ωB97M-V/SMD//B3LYP-D4 gives the intermediate formed during Y–O scission of the Y2O3 model cluster YF2(H2O)-OY(OH)2(H2O) by aqueous HF (3 further explicit waters, etchant at 1 mol/L, a path on which the metal first binds the new group; at this point: with the bond whole and a new group other than water on the metal) a Y-O Wiberg bond order (bond to the leaving group) of 0.45, an intrinsic atomic orbital charge on the central Y of 1.49 e and an intrinsic atomic orbital charge on the leaving O of -0.84 e.